r²SCAN+rVV10 gives AlLuN$_{2}$ (#156) an E$_{form}$ of -1.64 eV per atom.

PET-OMat, quasi-harmonic to first order, on a structure that the potential relaxed and DFT didn't gives MgLa$_{3}$O (#221) an α$_{L}$ (directional avg., 300 K, ML potential) of 12.2 10⁻⁶/K, an average linear CTE (300–1000 K, MLIP) of 12.9 10⁻⁶/K, a MLIP-predicted mode-averaged Gruneisen parameter at T = 300 K of 1.33, an α$_{V}$ K$_{T}$ (300 K, ML potential) of 1.93 MPa/K, a MLIP-predicted coefficient of thermal expansion α$_{a}$ at 300 K of 12.2 10⁻⁶/K and an α$_{b}$ (300 K, MLIP) of 12.2 10⁻⁶/K.

DFT-r2SCAN predicts that CuBiBaS$_{3}$ (#11) has an atomic volume of 25.3 Å³/atom.

DFT-r2SCAN predicts that RhSbTe (#198) has a density of 8.73 g/cm^3, a formation energy with respect to competing phases of -59 meV/atom and an atomisation energy per atom of 3.97 eV per atom. As measured, RhSbTe (pyrite type) has a density of 8.96 g/cm³ (298 K, X-ray density).

Boltzmann equation in PET-MAD, on a structure that the potential relaxed and DFT didn't gives InCsBr$_{2}$F$_{2}$ (#123) (temperature: 300) a relative coherence contribution to the lattice thermal conductivity at 300 K (BTE, machine-learned potential) of 8 %, a fractional four-phonon scattering rate Γ$_{4}$/Γ$_{tot}$ of heat-carrying phonons at 300 K from the Boltzmann transport equation (BTE) using an ML interatomic potential of 14 % and a mean free path above which phonons carry half of the heat at 300 K (Boltzmann transport, machine-learned potential) of 5.8 nm.

r²SCAN, for the best-conducting or the mean polarisation predicts that Zn$_{7}$Mg (#187) has a lowest plasmon energy (best-conducting or mean polarization) of 12.70 eV.

r²SCAN+rVV10 gives ScInOBr2 (Pmmn) an atomic volume of 25.0 Å³/atom.

DFT-r2SCAN gives TlHCO2 (Pnna) an electronic part of the relative permittivity (ε$_{el}$) of 3.29, a lowest optical phonon frequency at Γ of 23 1/cm and a maximum zone-center phonon frequency with LO-TO splitting of 2932 1/cm.

DFT-PBEsol predicts that InMg$_{2}$Sr$_{2}$ (#71) (wavelength: 350, thickness: 10) has a lowest plasma energy ħω_p over all polarisations of 3.19 eV, an ω$_{p}$,mid/ω$_{p}$,max (principal values) of 0.90, a R(350 nm) of 49 %, a LSPR quality factor −ε′/ε″ (λ = 350 nm) of 0.61, a CIELAB lightness of 84 and an a* of 0.00.

r²SCAN+rVV10 gives AcLiSb$_{2}$Se (#11) an atomic volume of 27.0 Å³/atom.

DFT-PBEsol predicts that Bi$_{2}$PdZr$_{3}$Hf$_{3}$ (#189) has a resistivity ρ at 300 K of 48.1 uOhm cm.

DFT-r2SCAN gives InRhNbLi (#216) an atomic volume of 15.7 Å³/atom.

the Bethe-Salpeter equation (on r²SCAN's bands) gives Sb2O3 (Pmn21) a BSE-calculated electron–hole binding energy of the lowest-lying spin-singlet exciton of 0.411 eV, an energy separation from S$_{1}$ to the first bright excitonic state of 1 meV, a total oscillator strength of the first bright excitonic transition of 3.21 per nm³, an oscillator strength f of the lowest-energy bright exciton, maximized over light polarization of 9.6 per nm³ and an exciton singlet–triplet splitting of 382.1 meV.

DFT-r2SCAN gives Tl$_{2}$AcSr (#225) a density of 8.73 g/cm^3, a formation energy with respect to competing phases of 8 meV/atom, an atomisation energy per atom of 2.88 eV per atom and a DOS at the Fermi level of 0.72 per eV per atom.

DFT-HSE06 predicts that ZnCuGeSi$_{2}$As$_{5}$ (#1) has a calculated minimum direct energy gap of 1.17 eV and a formation energy with respect to competing phases of 10 meV/atom.

optB86b-vdW gives 2H-NbLiSe$_{2}$ (#194) a calculated band gap of 0.61 eV.